Simulation summary

| compound | system | theory | remark | harmonic frequency [cm⁻¹] |
|---|---|---|---|---|
| otherwise uncovered (001) face of silicon in its 2×1 reconstruction | loss peak (mostly the Ge-H stretch of GeH bonded to three Si) in the infrared difference spectrum (after less before, reacting groups only, field normal to the surface, 20 cm-1 line width) of the step Cl* + H* → HCl(g) (at neighbouring atoms of two dimers in one row (Si-Cl and Ge-H)), A$_{cell}$ = 2.4 nm² | r2SCAN+rVV10 | the product may have lower forms | 2095 |